First-principles data

We ran rev-vdW-DF2 on a bilayer of GaSe-type Ga2SSe (S-Ga-Ga-Se from the bottom) on PtSe2 midway between AbC AbbA and AbC BccB stacking (stacking order: bottom → top, anions: uppercase, in-plane lattices: strained to match) (remark: not checked against measurements; sensitive to the choice of valence shells) and found that its energy relative to AbC AbbA stacking is 22.32 meV per unit cell and its interlayer spacing between the facing atomic planes is 3.185 Å.

We ran r2SCAN+rVV10 on a bilayer of GaSe-type Ga2SeTe (Te-Ga-Ga-Se from the bottom) on SnSe2 with its upper layer shifted 5/12 of the cell's long diagonal from AbC CaaC stacking (sites lettered from the bottom, anions in capitals, strained to a common lattice, AbC AbbA is at 1/3) (remark: not checked against measurements; rough, as the gap is nearly or fully closed) and found that its energy relative to AbC AbbA stacking is 10.19 meV per unit cell, its interlayer spacing between the facing atomic planes is 3.400 Å and its electrostatic potential step (vacuum above minus below) is -148.9 mV.

We ran HSE06-D3(BJ) on r2SCAN+rVV10 geometries on a bilayer of GaSe-type GaInS2 (S-Ga-In-S from the bottom) on SnS2 midway between AbC AbbA and AbC BccB stacking (sites lettered from the bottom, anions in capitals, strained to a common lattice) (remark: not checked against measurements; sensitive to the layer spacing, which this method didn't relax) and found that its energy relative to AbC AbbA stacking is 23.81 meV per unit cell.

When a bilayer of GaSe-type GaInSe2 (Se-In-Ga-Se from the bottom) on SnSe2 with its upper layer shifted 5/12 of the cell's long diagonal from AbC CaaC stacking (stacking written bottom first, anion sites capitalized, strained to a common cell, AbC AbbA stacking sits at 1/3) is calculated with r2SCAN+rVV10 (remark: not checked against measurements), the energy relative to AbC AbbA stacking is 9.20 meV per unit cell, the interlayer spacing between the facing atomic planes is 3.225 Å and the electrostatic potential step (vacuum above minus below) is 315.3 mV.

When a bilayer of GaSe-type GaInS2 (S-Ga-In-S from the bottom) on PtSe2 in AbC BccB stacking (stacking order: bottom → top, anions: uppercase, in-plane lattices: strained to match) is calculated with rev-vdW-DF2 (remark: not checked against measurements; sensitive to the choice of valence shells), the energy relative to AbC AbbA stacking is 13.38 meV per unit cell and the interlayer spacing between the facing atomic planes is 3.103 Å.

We ran optB86b-vdW on a bilayer of GaSe-type Ga2SSe (S-Ga-Ga-Se from the bottom) on SnS2 in AbC CaaC stacking (stacking order: bottom → top, anions: uppercase, in-plane lattices: strained to match) (remark: not checked against measurements; sensitive to the choice of valence shells) and found that its energy relative to AbC AbbA stacking is 77.48 meV per unit cell and its interlayer spacing between the facing atomic planes is 3.706 Å.

We ran r2SCAN+rVV10 on a bilayer of GaSe-type GaInS2 (S-Ga-In-S from the bottom) on SnSe2 with its upper layer shifted 5/12 of the cell's long diagonal from AbC CaaC stacking (stacking written bottom first, anion sites capitalized, strained to a common cell, AbC AbbA stacking sits at 1/3) (remark: not checked against measurements) and found that its energy relative to AbC AbbA stacking is 9.29 meV per unit cell, its interlayer spacing between the facing atomic planes is 3.209 Å and its electrostatic potential step (vacuum above minus below) is -320.0 mV.

When a bilayer of GaSe-type Ga2SSe (S-Ga-Ga-Se from the bottom) on ZrS2 midway between AbC AbbA and AbC BccB stacking (stacking order: bottom → top, anions: uppercase, in-plane lattices: strained to match) is calculated with HSE06-D3(BJ) on r2SCAN+rVV10 geometries (remark: not checked against measurements; sensitive to the layer spacing, which this method didn't relax), the energy relative to AbC AbbA stacking is 30.45 meV per unit cell.